## R-3m Ti5Al2C3(0001) on P63/mmc MoS2(0001)
r2SCAN+rVV10 results
remark: this method failed a lab check: work of separation
work of separation: 2.99 J m⁻²

## AlWO₄(201̄)/PbS(110) junction
r2SCAN+rVV10 results
work of separation: 0.464 J m⁻²
minimum atom–atom distance between film and substrate: 2.41 Å
interfacial dipole: 0.790 eV